DFT results

[HSE06] Ga2GeO4F2 in Pnma, no. 62: calculated least direct gap = 5.08 eV, calculated band gap with spin-orbit coupling = 5.08 eV